reduced-density amorphous InGaZnO4 (ρ = 5.53 g cm⁻³), In atom (bonded to 5 O; to 6 O without the defect; 2.42 Å from the defect) at an O vacancy holding one H (charge +1; as H on metal; the missing O was bonded to 3 In and 1 Ga; nearest metals Ga at 1.9 Å, In at 2.3 Å, In at 2.4 Å, In at 2.5 Å and In at 3.0 Å) by DFT (r2SCAN) (remark: not checked against measurements; a learned potential made the glass; without the cell's charged background, about 0.2 eV higher per unit of positive charge; with the core hole its sign may differ) => initial-state In 1s core-level shift (CLS) from the mean In binding energy in the defect-free film 0.31 eV, initial-state contribution to the In 1s binding energy shift, referenced to the same atom with no defect present 0.27 eV